{"compound": "Sn2ZnMgO6", "space_group": "Pmc2_1", "method": "PBE", "theoretical smallest direct gap [eV]": 1.497}